First-principles data

formula; case; method; remark; result
one H2S molecule on monolayer h-BN (free-standing) with a bicyclic 10-atom pore, one H on each of its 8 edge atoms; the relaxed defect's two sides differ, and one is called the upper; HSE06-D3(BJ) on r2SCAN+rVV10 geometries; "r2SCAN+rVV10 missed its lab check on the few such cases measured; partly strain, at r2SCAN+rVV10's lattice constant"; "energy at the translocation transition state relative to the isolated gas species and membrane 0.375 eV; translocation barrier from the upper-side physisorption well 0.61 eV"
one N2 molecule on free-standing monolayer 1H-MoS2 with two S vacancies, one in each face at the closest possible separation; -; RPBE-D3(0) on r2SCAN+rVV10 geometries; "r2SCAN+rVV10 missed its lab check on the few such cases measured; one such state, which may not be the lowest"; ΔE_chem vs free gas -1.71 eV
one H2 molecule on free-standing graphene with a divacancy whose 4 rim atoms each carry one H; -; HSE06-D3(BJ) on r2SCAN+rVV10 geometries; "r2SCAN+rVV10 missed its lab check on the few such cases measured; one such state, which may not be the lowest"; dissociative chemisorption energy with respect to the gas-phase reference 0.046 eV
one Ne atom on defective freestanding ML 1H-WSe2 (single Se vacancy in the top plane); -; HSE06-D3(BJ) on r2SCAN+rVV10 geometries; "r2SCAN+rVV10 missed its lab check on the few such cases measured; new bonds form within the sheet"; ΔE (in-pore well, vs. free gas) 2.44 eV